Calculations on the gas-phase dissociation GaH2(NH2)⁺ → GaH(NH2) + H⁺ with ωB97M-V//ωB97X-D3(BJ) (remark: not checked against measurements) yield a reaction energy for dissociation at 0 K of 7.76 eV.
With r2SCAN+rVV10 with HSE06 band edges, we obtain for fluorine incorporated on the sulfur sublattice (F_{S}) in molybdenite (MoS2) (P63/mmc) (remark: such peaks were too low in GaN; this method missed its lab check on levels) an Eem (radiative e⁻ capture, initial charge +1) of 0.45 eV.
Calculations on Mn replacing Ni at the (011) twin boundary in NiSi with the MnP structure (A = 0.66 nm² per solute) with RPBE (remark: not checked against measurements) yield a Rice-Wang change in work of separation per solute atom, solute at its most stable site on either fracture surface (negative if embrittling) of 0.33 eV.
Calculations on an isolated slab with 6 metal-atom layers built from bulk P21/c HfO2 in the (001) orientation (2×1 cell, bare, doped with 1 Ti for Hf per 53 Å² cell, dopants in the second cation layer) with r2SCAN on r2SCAN+rVV10 geometries (remark: the same calculation in r2SCAN+rVV10 missed its lab check) yield an E_seg (vs. middle of the film, negative = favorable) of -0.153 eV per Ti.
With rev-vdW-DF2//r2SCAN+rVV10, we obtain for the etch step *WOCl + *Cl → WOCl2(g) (the W is an adatom, and takes Cl from the terrace) on W(110) whose terrace holds 3.5 Cl atoms per nm² (surface area of 1.13 nm² per cell) (remark: not checked against measurements; the open-shell product is less sure) an overall barrier including desorption (largest rise from any state to a later one) of 6.05 eV.
Calculations on the proton dissociation step [Bi(OH)(H2O)5]^2+ <=> [Bi(OH)2(H2O)4]^+ + H^+ in water with ωB97M-V/C-PCM//B3LYP-D4 with no outer waters and a literature proton hydration energy (remark: the same calculation in ωB97M-V/SMD missed its lab check) yield an acid dissociation constant (pKa) at 25 °C of -5.5.
With HSE06, we obtain for a vacancy–nitrogen defect pair (V_{O}–N_{O}) in rutile GeO2 (P42/mnm) (energetically preferred configuration in each charge state) (remark: not checked against measurements) a lowest of the three principal elastic dipole components, charge +1, Fermi level pinned to the VBM (positive = lattice dilation) of 0.2 eV, an intermediate principal value of the force dipole tensor (elastic dipole, positive for dilation of the crystal) in the +1 charge state, EF at the valence band top of 7.1 eV and a P1 in the +1 charge state for EF = Ev (elastic dipole principal values ordered P1 ≥ P2 ≥ P3, positive for dilatation of the crystal) of 11.0 eV.
Calculations on an O atom (bonded to 3 In; 3.88 Å from the defect) at an O vacancy holding two H (charge +2; as one H on metal and a hydroxyl; the missing O was bonded to 2 In, 1 Ga and 1 Zn; nearest metals In at 1.6 Å, Ga at 2.4 Å, In at 2.5 Å, Zn at 2.8 Å and In at 3.7 Å) in amorphous 4:1:1 indium-gallium-zinc oxide with r2SCAN (remark: not checked against measurements; a learned potential made the glass; without the cell's charged background, about 0.2 eV higher per unit of positive charge; with the core hole its sign may differ) yield an initial-state oxygen 1s core-electron binding energy minus its mean value in the film without defects of 0.13 eV and an initial-state ΔBE(O 1s) vs. the same atom without the defect of 0.62 eV.
Calculations on the reaction Si-O + H2O → Si-OH + H-O of one molecule with one Si-O bond in Si42C10O64 model of amorphous silicon oxycarbide containing 9 at.% carbon and no hydrogen (transition state for attack on a representative 1.63 Å Si–O bond, attacked Si coordinated by 4 O, leaving O by 2 Si at 134° to that bond) with r2SCAN+rVV10 (remark: the glass is a bond-switching model; the attacked bond doesn't fully break) yield a partial-Hessian imaginary frequency (remaining host atoms fixed) of 780 cm^-1, a separation between the Si under attack and the departing O of 1.89 Å, a Si–O_mol distance at the attacked Si of 1.82 Å, an O(molecule)–H(transferred) distance of 1.26 Å and a distance d(O–H) between the leaving and transferred atoms of 1.16 Å.
With DD-RSH-CAM, we obtain for an interstitial copper atom (Cu_{i}) in tetragonal BaO3Ti (remark: the perfect host is probably unstable at 0 K; a lower state may be missing; this method missed its lab check on levels) an emission FWHM at 300 K for electron capture in charge state +3 of 0.80 eV.
Calculations on the elementary step Ir(cyclo[CCHCHCHCH])(ads) → Ir(ads) + cyclo[CCHCHCHCH](ads) on the Ir(111) surface with harmonic transition-state theory on r2SCAN+rVV10//rev-vdW-DF2 (remark: the same calculation in rev-vdW-DF2 missed its lab check on barriers) yield a log₁₀ of the forward rate constant kf (s⁻¹) at 200 °C of 1.6, a log₁₀ of the forward rate constant kf (s⁻¹) at 300 °C of 3.7, a log₁₀ of the forward rate constant kf (s⁻¹) at 400 °C of 5.1 and a log10 of the reverse rate constant in s⁻¹ at 300 °C, per site at unit coverages of 8.8.
With DLPNO-CCSD(T)/CBS//B3LYP-D4 plus ωB97M-V/SMD solvation with no outer waters, we obtain for the aqueous equilibrium [Al(C2H3O2)(H2O)5]²⁺ + C2H3O2⁻ ⇌ [Al(C2H3O2)2(H2O)4]⁺ + H2O (ligand, in any protonation state: acetate) (remark: the same calculation in ωB97M-V/SMD missed its lab check; the method's mean absolute error on like measurements is 9.5 log units) a log10 of the association constant at 25 °C of 11.0.